Al substituting for Si at the coincidence interface of Pnma NiSi(010) with two sheets of graphene (lowest-energy site, 1 solute per 1.13 nm², 4:21 surface-cell match, 12.6° rotation, graphene strained 2.4% and 1%) was studied in r2SCAN+rVV10 (remark: an idealized interface, with no sites tried inside the graphene), where its shortest Al-Ni distance from the solute equals 2.44 Å, its shortest Al-Si distance from the solute equals 2.55 Å, its shortest Al-C distance from the solute equals 3.31 Å, its Q_Bader(Al solute) equals 1.59 e and its Voronoi polyhedral volume of the Al solute atom equals 17.9 Å3.